{"formula": "alpha-Al₂O₃", "sg": "R-3c, no. 167", "case": "(C_Al + Si_Al) complex, defect charge +2, C3 point symmetry", "xc": "r2SCAN", "mean C–O distance over 3 neighbors of the defect C atom in a 80-site cell with one k-point [Å]": 1.299, "mean Si–O distance over 3 neighbors of the defect Si atom in a 80-site cell with one k-point [Å]": 1.774, "total magnetic moment (spin contribution) [μ_B]": 0}
{"formula": "low quartz (SiO₂)", "case": "(C_Si + F_O) complex, defect charge 0, C1 point symmetry", "xc": "RPBE at r²SCAN's lattice", "average distance between the defect C atom and 3 neighboring O atoms [Å]": 1.377, "fluorine–silicon bond distance in the defect center [Å]": 1.593}